DFT results

We ran HSE06 on LiYS₂ (space group R-3m) and found that its calculated band gap is 2.89 eV.
We ran HSE06 on K₃NaAu₂P₂ (space group Pm) and found that its calculated band gap is 1.30 eV.
When AgSiAs (space group R3m) is calculated with G0W0 with spin-orbit coupling, the calculated band gap is 1.29 eV.
When Zn3TeO6 (space group R3) is calculated with an optimally tuned hybrid with spin-orbit coupling, the calculated band gap is 3.96 eV.
We ran HSE06+D3 on GaPSe₃ (space group R-3) and found that its calculated band gap is 2.50 eV.
When TaMoTe₄ (space group R3m) is calculated with r2SCAN+rVV10, the calculated band gap is 0.00 eV.
When Li₆MgBr₆Cl₂ (space group Imm2) is calculated with HSE06, the calculated band gap is 6.07 eV.
When Li₂TiS₃ (space group C2/m) is calculated with HSE06, the calculated band gap is 1.59 eV.